DFT results

| compound | symmetry | theory | volume [Å³ per atom] |
|---|---|---|---|
| ilmenite-type MgSnO3 | - | HSE06+D3 | 11.0 |
| Mn2C | Pbcn | DFT-r2SCAN | 10.5 |